Calculated properties

Task: estimate the HSE result for MoSr₂O₅ (P1, triclinic).
Answer: theoretical band gap 3.20 eV

Q: What does r2SCAN+rVV10 give for CuCsS₆ (P1̄, triclinic)?
A: The distance to the next valence band is 0.20 eV.